First-principles data

When K4Cl3F in Pm-3m is calculated with DFT-PBEsol (remark: doubtful: the cell and its end members may not have kept one structure), the ΔH_mix relative to KCl (Fm-3m) and KF (Fm-3m) is 64.72 meV/atom.